With PET-MAD-S 1.6 (machine-learned potential), we obtain for Mg₃Hg₂Te₅ [R3m] (at 1 GPa) an atomic volume of 33.6 Å3/atom. With GGA-PBEsol, we obtain for BaAg2InSn [I-4m2] an atomic volume of 26.0 Å3/atom. Calculations on ZrIrP [P-62m] with DFT-LDA yield an atomic volume of 14.9 Å3/atom. With MACE-MPA-0 (machine-learned potential), we obtain for Ge₄S₇O [P1] an atomic volume of 24.2 Å3/atom.